- diffusion of F within the plane of the Σ3 (111)/[1-10] symmetric tilt GB of FCC Cu: DFT (PBEsol) (remark: the same calculation in r2SCAN missed its lab check) segregation energy from its most stable site in bulk Cu (negative if bound) 0.01 eV